First-principles data

[PBEsol on HSE06 geometries] α-Al2O3, Ni substitutional on Al (Ni_Al), charge -1, spin 1, about C3 symmetry, nucleus: Ni with 6 O at 1.98 to 2.07 Å, part of the defect and with the most spin (remark: not checked against measurements): eQV_zz/h for ⁶¹Ni = -0.98 MHz